DFT results

With WC, we obtain for Hg4Se3S (P-43m) (remark: doubtful: it includes the strain energy of another functional's geometry) an energy of mixing from HgS and HgSe in the F-43m structure of 3.589 meV/atom. With WC, we obtain for Hg4SeS3 (P-43m) (remark: doubtful: it includes the strain energy of another functional's geometry) an energy of mixing from HgS and HgSe in the F-43m structure of 3.882 meV/atom. With r2SCAN, we obtain for ordered HgSe0.5S0.5 (No. 115) (remark: doubtful: it includes the strain energy of another functional's geometry) an energy of mixing from HgS and HgSe in the F-43m structure of 4.791 meV/atom.